Computed values

| Crystal | Space group | Case | Method | Remark | Adsorption energy per H atom (against ½ H2, negative if bound, without zero-point energy) [eV] |
|---|---|---|---|---|---|
| hexagonal MoP | P$\bar{6}$m2 | free-standing (11$\bar{2}$0) slab, 1.13 nm thick,, 7-atomic-layer slab, ordered H adsorption on the top side at a coverage of 5.6 × 10¹⁴ atoms/cm² | r2SCAN | not checked against measurements; magnetic here, unlike the bulk, perhaps spuriously | -0.61 |